Simulation summary

compound	case	method	remark	intrinsic coercive field for forward switching, from the steepest slope of the energy path [MV/cm]	intrinsic E$_c$ from the steepest slope of the path (backward) [MV/cm]
w-GaN:La with La at 8.33% of cation sites	(0001) film with ε$_{xx}$ = ε$_{yy}$ = -1% in the film plane, one Ga$_{44}$La$_4$N$_{48}$ SQS supercell, all dipoles reversed together via the layered hexagonal structure	DFT-r2SCAN	the same calculation in r2SCAN+rVV10 missed its lab check; real films switch at far lower fields	46.7	48.3
polar orthorhombic Hf$_{0.5}$Zr$_{0.5}$O$_2$ doped with 6.25% Al (cation-site basis) with both compensating (1.56%) and uncompensated (3.12%) vacancies on the O sites	zero pressure, single Hf$_{15}$Zr$_{15}$Al$_2$O$_{61}$ SQS realization, uniform (no nucleation or domain walls) switching through the tetragonal phase	DFT (LDA)	the same calculation in r2SCAN+rVV10 missed its lab check; real films switch at far lower fields	11.0	4.5